First-principles data

- N3NbTiV (I4mm, #107): r²SCAN atomic volume 9.7 Å3/atom
- C2HfTa (P4/nmm, #129): MACE-MPA-0 (machine-learned potential) incompressibility 332 GPa
- ordered NaI0.25Br0.75 (Pm-3m, #221): LDA ε(0) 7.0
- BeZnS2 (P-4m2): r2SCAN0 calculated band gap 5.04 eV